Calculated properties

crystal & case & method & remark & result \\
\hline
α-cristobalite SiO2(101) with 4.9 Cl per nm² & reaction MoCl5 → MoCl4* + Cl* (opening one of the surface's Si-O bonds), 1.63 nm² cell & HSE06-D3(BJ)//r2SCAN+rVV10 & not checked against measurements & E(adsorbed products) − E(separated reactants) 1.23 eV \\
clean (111) surface of copper & reaction Ta(NtBu)(NMe2)3 → C10H26N4Ta* + H* (by C-H scission; Ta(NtBu)(NMe2)3 = (tert-butylimido)tris(dimethylamido)tantalum) at a full inhibitor layer of aniline (bound by aniline → C6H6N* + ½ H2; 5.4 per nm²), 1.48 nm² cell, gas at 10 Pa & transition-state theory on optB88-vdW//r2SCAN+rVV10 & not checked against measurements; a surface atom is drawn up, over an unknown barrier; from a constrained structure, not a true saddle; with estimated vibrations & log10 of the first-order rate constant for reaction of the adsorbed species, in s⁻¹, at 250 °C -17.0 \\
amorphous HfO$_2$ surface with an OH density of 6.7 nm⁻² & tetraisopropoxohafnium adsorbed, 2.39 nm² cell & transition-state theory on rev-vdW-DF2//r2SCAN+rVV10 & not checked against measurements; one patch of a glass that a learned potential made & Arrhenius E$_a$ for molecular desorption at 250 °C 2.80 eV; log10[k$_{des}$,mol (s⁻¹)] at 150 °C -9.9; log10[k$_{des}$,mol (s⁻¹)] at 250 °C -3.5; log10[k$_{des}$,mol (s⁻¹)] at 350 °C 0.8; log10[k$_{des}$,mol (s⁻¹)] at 450 °C 3.9 \\
clean (110) surface of tantalum & reaction SiMe3(NMe2) → SiMe3* + NMe2* (SiMe3(NMe2) = (dimethylamino)trimethylsilane), 1.23 nm² cell, gas at 10 Pa & transition-state theory on optB88-vdW//r2SCAN+rVV10 & r2SCAN+rVV10 missed its lab check on sticking probabilities; a higher saddle may lie on the way; an unconfirmed saddle; crowded by its periodic images; the product can fall back, so it assumes a further step that takes 1 s; with estimated vibrations & log10 of the net rate per site in s⁻¹ at 150 °C, for this reaction in the absence of competing ones 1.1; log10 of the net rate per site in s⁻¹ at 250 °C, for this reaction in the absence of competing ones 0.2; log10 of the net rate per site in s⁻¹ at 350 °C, for this reaction in the absence of competing ones -0.7; log10 of the net rate per site in s⁻¹ at 450 °C, for this reaction in the absence of competing ones -2.6 \\
bare Ru(0001) & reaction C6H17N2Si* → CH2* + C5H15N2Si* at a full inhibitor layer of bis(dimethylamino)dimethylsilane (bound by SiMe2(NMe2)2 → SiC6H17N2* + ½ H2; 1.9 per nm²), 1.57 nm² cell & transition-state theory on r2SCAN+rVV10 & this method missed its lab check on layers' densities and losses; the products may lie far above their lowest places; with estimated vibrations & common logarithm of the rate coefficient for the reverse process (per second) at 250 °C 6.4 \\
OH-terminated 4H-SiC(0001) (one OH per surface Si atom) & reaction Mo(PhEt)2 → Mo(PhEt)* + PhEt (Mo(PhEt)2 = bis(ethylbenzene)molybdenum), 0.98 nm² cell & r2SCAN+rVV10 & this method missed its lab check on barriers; a lower path may exist; crowded by its periodic images; on the hexagonally stacked one of this polytype's two terraces; the path was followed in a higher electronic state; the saddle covers only part of the step; the saddle may be that of another motion & apparent barrier (transition state vs. separated reactants) 1.41 eV \\
clean ruthenium (0001) versus OH-terminated amorphous TiO$_2$ (4.1 OH/nm²) & initial uptake of (2,4-dimethylpentadienyl)(ethylcyclopentadienyl)ruthenium with no inhibitor, precursor at 10 Pa & transition-state theory on r2SCAN+rVV10 (no better than guessing on published processes) & this method missed its lab check on sticking probabilities; first steps on ideal surfaces, not a film's selectivity; one patch of a glass that a learned potential made; the limits are for a further step that takes 1 s or no time; this approach missed its lab check on selectivity; uptake on Ru(0001) may be too high; uptake on TiO2 is rough & upper bound on log10 of the uptake-rate ratio, Ru(0001) to TiO$_2$, at 150 °C 1.8 \\
wurtzite-type CoO(0001) surface with a bridging OH coverage of 5.7 nm⁻² (model of the native oxide of Co) & reaction [C2H5O]* + Hf(NMe2)4 → NMe2* + [C2H5O]Hf(NMe2)3 (Hf(NMe2)4 = tetrakis(dimethylamido)hafnium) at a full inhibitor layer of ethanol (bound by EtOH + OH* → C2H5O* + H2O; 5.7 per nm²), less one molecule per cell,, 1.40 nm² cell & optB88-vdW//r2SCAN+rVV10 & not checked against measurements; from a constrained structure, not a true saddle; this method nearly closes the oxide's gap & apparent barrier (transition state vs. separated reactants) 0.28 eV; activation energy from the adsorbed state 1.14 eV \\
clean (110) surface of tungsten & reaction [C5H14NSi]* + Si2Cl6 → Cl* + [C5H14NSi]Si(SiCl3)Cl2* at a full inhibitor layer of (dimethylamino)trimethylsilane (bound by SiMe3(NMe2) → SiC5H14N* + ½ H2; 2.0 per nm²), 1.48 nm² cell, gas at 10 Pa & transition-state theory on r2SCAN+rVV10 & not checked against measurements; an unconfirmed saddle; the product can fall back, so it assumes a further step that takes 1 s; with estimated vibrations & log10 of the net rate per site in s⁻¹ at 250 °C, for this reaction in the absence of competing ones -13.2; log10 of the net rate per site in s⁻¹ at 400 °C, for this reaction in the absence of competing ones -13.5; log10 of the net rate per site in s⁻¹ at 550 °C, for this reaction in the absence of competing ones -13.6 \\
bare TiN(100) & reaction Cu(dmap)2 → Cu(dmap)* + dmap* (Cu(dmap)2 = bis(1-dimethylamino-2-propoxo)copper) at a full inhibitor layer of aniline (bound by aniline → C6H6N* + ½ H2; 4.5 per nm²), 1.78 nm² cell & rev-vdW-DF2//r2SCAN+rVV10 & not checked against measurements; a surface atom is drawn up, over an unknown barrier; from a constrained structure, not a true saddle & apparent barrier (transition state vs. separated reactants) 4.22 eV; ΔE$_{TS}$, inhibited minus uninhibited surface, each at its best site 7.56 eV \\
non-crystalline Si$_3$N$_4$ with 4.3 surface NH$_2$ and 4.3 surface NH per square nanometer & reaction Mo(C6H6)2 → Mo(C6H6)* + C6H6 at a full inhibitor layer of acetylacetone (enol) (bound by Hacac + NH2* → C5H7O2* + NH3; 3.4 per nm²), less one molecule per cell,, 1.16 nm² cell, gas at 10 Pa & transition-state theory on r2SCAN+rVV10 & not checked against measurements; an unconfirmed saddle; an upper limit; its edge-sharing tetrahedra may be unusually reactive; one patch of a glass that a learned potential made; the slab has a lower form; with estimated vibrations & log10 of the pre-exponential factor for the reaction from the adsorbed state in s⁻¹ at 250 °C 12.2; log10 of the first-order rate constant for reaction of the adsorbed species, in s⁻¹, at 250 °C -11.2 \\
clean distorted cubic-phase TaN(100) & reaction HfCl4 → HfCl3* + Cl* at a full inhibitor layer of butylphosphonic acid (bound by BuPO3H2 → PC4H10O3* + ½ H2; 5.2 per nm²), 1.54 nm² cell & r2SCAN+rVV10 & not checked against measurements; a structure isn't fully relaxed; from a constrained structure, not a true saddle; its electronic state is in doubt; the ideal slab's distortion is peculiar to this cell & apparent barrier (transition state vs. separated reactants) 6.01 eV; activation energy from the adsorbed state 6.54 eV \\
Si$_{0.5}$Ge$_{0.5}$(100) whose mixed Si-Ge dimers bear OH on Si and H on Ge, on alternating sides of the row & reaction Ge-H* + Ru(tmm)(CO)3 → Ge-Ru(CO)3(tmm·H)* (Ru(tmm)(CO)3 = tricarbonyl(trimethylenemethane)ruthenium), 1.22 nm² cell, gas at 10 Pa & transition-state theory on optB88-vdW//r2SCAN+rVV10 & r2SCAN+rVV10 missed its lab check on sticking probabilities; one random arrangement of the alloy & Arrhenius activation energy referenced to the adsorbed state at 250 °C 1.60 eV; log10 of the first-order rate constant for reaction of the adsorbed species, in s⁻¹, at 250 °C -2.6; common logarithm of the rate coefficient for the reverse process (per second) at 250 °C -4.4; log10 of the reactive sticking coefficient at 250 °C -14.2 \\
model native oxide of Mo: a-MoO$_3$, 4.1 OH nm⁻² & tetrakis(dimethylamido)hafnium adsorbed on a full inhibitor layer of bis(dimethylamino)dimethylsilane (bound by SiMe2(NMe2)2 + H* → SiC4H12N* + C2H7N; 2.0 per nm²), less one molecule per cell,, 1.46 nm² cell & transition-state theory on optB88-vdW//r2SCAN+rVV10 & not checked against measurements; its electronic state is in doubt; one patch of a glass that a learned potential made; with estimated vibrations & Arrhenius E$_a$ for molecular desorption at 250 °C 2.00 eV; log10[k$_{des}$,mol (s⁻¹)] at 150 °C -3.5; log10[k$_{des}$,mol (s⁻¹)] at 250 °C 1.1; log10[k$_{des}$,mol (s⁻¹)] at 350 °C 4.2 \\
bare Ru(0001) versus 4H-SiC(0001), with one H on each top Si atom & initial uptake of (1-ethyl-1,4-cyclohexadiene)(ethylbenzene)ruthenium with no inhibitor, precursor at 10 Pa & transition-state theory on r2SCAN+rVV10 (no better than guessing on published processes) & this method missed its lab check on sticking probabilities; first steps on ideal surfaces, not a film's selectivity; this approach missed its lab check on selectivity; uptake on H-terminated SiC may be too low; uptake on Ru(0001) may be too high & uptake rate ratio, Ru(0001) versus H-terminated SiC (log10), at 150 °C 17.6; uptake rate ratio, Ru(0001) versus H-terminated SiC (log10), at 250 °C 15.0; uptake rate ratio, Ru(0001) versus H-terminated SiC (log10), at 350 °C 13.3 \\
clean (110) surface of molybdenum & reaction [C8H17S]* + MoO2Cl2 → Cl* + [C8H17S]MoO2Cl at a full inhibitor layer of 1-octanethiol (bound by OctSH → C8H17S* + ½ H2; 5.9 per nm²), less one molecule per cell,, 1.54 nm² cell & optB88-vdW//r2SCAN+rVV10 & not checked against measurements; the reference layer relaxed to a lower form; the top may be a constrained point on the way into the layer & apparent barrier (transition state vs. separated reactants) -0.15 eV \\